DFT results

K2PbCl4 (C2/m), on the lattice of Rb2PbCl4
functional: HSE06
computed minimum direct band gap: 4.346 eV